First-principles data

compound, system, functional, remark, quadrupole coupling C_Q of ¹¹⁵In [MHz], field-gradient asymmetry η
amorphous InGaZnO4, "In atom (with a share of the trapped electrons; neighbours O at 2.06, 2.31, 2.31 and 2.38 Å; nearest metal Zn at 2.86 Å; 1.63 Å from the defect) at an O vacancy (charge 0; the missing O was bonded to 3 In and 1 Zn; nearest metals Zn at 1.6 Å, In at 1.6 Å, In at 2.3 Å, In at 2.5 Å and Ga at 3.6 Å)", LAK on r2SCAN geometries, "such values missed their lab check, which had only other elements; a learned potential made the glass", -327, 0.55